clean Cu(111), dicarbonyl(cyclopentadienyl)cobalt adsorbed, in-plane cell area 0.88 nm², pressure of the gas 10 Pa / transition-state theory on r2SCAN+rVV10 (remark: a structure isn't fully relaxed) / log10 of the equilibrium fractional coverage by the intact molecule, ignoring reactions (250 °C): -1.2